Simulation summary

Fe5Pt3Pd2 (space group P4/mmm), (101) surface, 10.6 Å film
functional: MGGAC
calculated E_gap: 0.00 eV

Ni2CuGeO6 (space group R3, no. 146)
functional: optPBE-vdW
calculated E_gap: 0.00 eV

GaZr4C2P (space group P-6m2, no. 187), tin at the gallium position (Sn_Ga), 1-in-4 replacement
functional: revTPSS
density of states N(E) averaged over approximately EF ± 0.4 eV: 0.381 states/eV per atom

Ni2Pt2TiHf2As4 (space group Pm, no. 6), copper at the nickel position (Cu_Ni) (9-fold site), 1-in-6 replacement
functional: GGA-PBEsol
density of states N(E) averaged over approximately EF ± 0.4 eV: 0.381 states/eV per atom

Y6Se2S3 (space group C2/m, no. 12), hafnium at the yttrium position (Hf_Y) (next to 6 S), 1-in-18 replacement
functional: HSE03
density of states N(E) averaged over approximately EF ± 0.4 eV: 0.548 states/eV per atom

RuPdCaGe2 (space group I-4m2, no. 119), copper at the palladium position (Cu_Pd), 1-in-5 replacement
functional: BLYP
density of states N(E) averaged over approximately EF ± 0.4 eV: 0.465 states/eV per atom

Ni2Si, (100) film, thickness ≈ 8 Å
functional: HISS
density of states N(E) averaged over approximately EF ± 0.2 eV: 0.168 states/eV per atom

Ni2CoRu(11-20) slab (space group P-6m2, no. 187), film thickness 6.4 Å
functional: BEEF-vdW
work function: 4.71 eV

MoPt2-type Pt2W, lead at the tungsten position (Pb_W), 1-in-9 replacement
functional: HSE
substitutional energy: 1.95 eV

AlAuTi(1 1 0) slab (space group I4mm, no. 107), film thickness 4.1 Å
functional: r²SCAN
density of states N(E) averaged over approximately EF ± 0.2 eV: 1.318 states/eV per atom

Al6NP4As (space group Pm, no. 6), neutral vacant aluminum site (Va_Al) (site 2 of 6), 24-site supercell, all Δμ = 0 relative to the elemental phases
functional: GGA-PBEsol
E_form: 3.75 eV

Al2IrLa(11-20) slab (space group R3m, no. 160), film thickness 6.5 Å
functional: GGA-PBEsol
surface energy per unit area: 1.38 J/m^2

TiHfSc4O10 (space group Cm, no. 8), neutral titanium-on-scandium antisite defect (Ti_Sc) (site 2 of 4), 48-site supercell, all Δμ = 0 relative to the elemental phases
functional: MACE-MPA-0 (machine-learned potential)
E_form: 0.92 eV

TiCu6Al6 (space group C2/m), Pb substituting for Al (site 2 of 3), 1 in 12
functional: r2SCAN+rVV10+SOC
density of states N(E) averaged over approximately EF ± 0.4 eV: 0.298 states/eV per atom

Sc4PAsBi2 (space group P2/m, no. 10), neutral vacant scandium site (Va_Sc) (next to 1 As, 3 Bi and 2 P), 32-atom simulation cell
functional: mBEEF
density of states N(E) averaged over approximately EF ± 0.4 eV: 0.310 states/eV per atom

GaZnZr4 (space group I422, no. 97)
functional: GGA-PBEsol
density of states N(E) averaged over approximately EF ± 0.4 eV: 0.983 states/eV per atom

Ga2Cu6Cd3Mg (space group P3m1, no. 156)
functional: HSE
remark: doubtful: it includes the strain energy of another functional's geometry
alloy formation enthalpy from the P63/mmc parent compounds Mg2Cu3Ga and Cd2Cu3Ga: -7.365 meV per atom

2H-WS2 (space group P63/mmc), neutral Ar interstitial, 24-atom cell
functional: r²SCAN
calculated largest gap near EF: 0.854 eV
calculated HOMO-LUMO energy gap ΔEHL: 0.854 eV
measured: undoped WS2 (P63/mmc): band gap = 1.3 eV (approximate)

Sn3Sb2Se6 (space group P-31m, no. 162)
functional: HSE
calculated E_gap: 0.00 eV

RbO4I (space group I41/a), (001) surface, 9.7 Å film
functional: BLYP
remark: doubtful: it includes the strain energy of another functional's geometry
surface energy per unit area: 0.07 J/m^2

BaSi2 (space group P4_332, no. 212), titanium at the barium position (Ti_Ba), 1-in-8 replacement
functional: r²SCAN
net magnetic moment of the simulation cell (spin only): 2 μ_B
maximum local spin moment: 1.319 μ_B

MnGe2Cl6 (space group C2/m, no. 12), neutral vacant chlorine site (Va_Cl) (1-fold site), 27-atom simulation cell
functional: rev-vdW-DF2
mean radial displacement of the defect's first coordination shell (positive outward): 0.416 Å
largest displacement of a host atom: 0.425 Å

GaPdRh(1 0 0) slab (space group I4mm, no. 107), film thickness 11.6 Å
functional: HSE
remark: doubtful: it includes the strain energy of another functional's geometry
surface energy per unit area: 1.97 J/m^2

NiPt4Co3(1 0 0) slab (space group I4/mmm, no. 139), film thickness 9.4 Å
functional: HSE
work function: 4.71 eV